We ran r2SCAN+rVV10 on tetragonal SnS2 (stannic sulfide) in P42/nmc and found that its cell volume per atom is 25.8 Å³ per atom.
We ran r2SCAN+rVV10 on tetragonal ordered CdTe0.5Se0.5 in I-42d and found that its cell volume per atom is 31.4 Å³ per atom.